Crystal & Space group & Case & Functional & Remark & Cleavage energy [J/m²] \\
\hline
ordered SnTe0.5S0.5Se & P2/m, no. 10 & nanosheet, thickness 1 layer & PET-OMat-S+D3(BJ) (machine-learned potential) & - & 0.36 \\
GaSTeTl & R3m, no. 160 & nanosheet, thickness 1 layer & LDA & doubtful: it includes the strain energy of another functional's geometry & 0.24 \\
Bi2Sb4Se3Te6 & C2/m, no. 12 & nanosheet, 2 layers thick & PET-OMat-S+D3(BJ) (machine-learned potential) & - & 0.39 \\
PtS4Sn & C2/m, no. 12 & nanosheet, 3 layers thick & LDA & - & 0.30 \\
HfPtS4 & P2/m, no. 10 & nanosheet, 2 layers thick & MACE-MPA-0+D3(BJ) (machine-learned potential) & - & 0.55 \\
rhombohedral graphite (C) & R-3m & sheet, 1 layer & rev-vdW-DF2 & - & 0.36 \\
HO2Sc & Cmc21, no. 36 & nanosheet, 2 layers thick & vdW-DF-cx & - & 1.01 \\
HfPt2Se6 & C2/m, no. 12 & nanosheet, 2 layers thick & MACE-MPA-0+D3(BJ) (machine-learned potential) & - & 0.60 \\
ILaO & P4/nmm, no. 129 & nanosheet, 2 layers thick & vdW-DF-cx & - & 0.30 \\
S3Se2TeW3 & Cm, no. 8 & nanosheet, thickness 1 layer & PET-OMAD-S+D3(BJ) (machine-learned potential) & - & 0.94 \\
ordered GeS0.5Se0.5 & Pmc21, no. 26 & nanosheet, thickness 1 layer & rev-vdW-DF2 & - & 0.49 \\
S2Se2SnZr & Pm, no. 6 & nanosheet, thickness 1 layer & PBE+D3(BJ) & - & 0.36 \\
BiSbTe3 & R-3m & sheet, 2 layers & PBE+D3(BJ) & - & 0.48 \\
Ga4TeSe3 & P2/m & sheet, 1 layer & PET-OMAD-S+D3(BJ) (machine-learned potential) & - & 0.48 \\
S4SnV & P2/m, no. 10 & nanosheet, thickness 1 layer & PBE+D3(BJ) & - & 0.45 \\
hexagonal GaS & - & nanosheet, 4 layers thick & PBE+D3(BJ) & - & 0.29 \\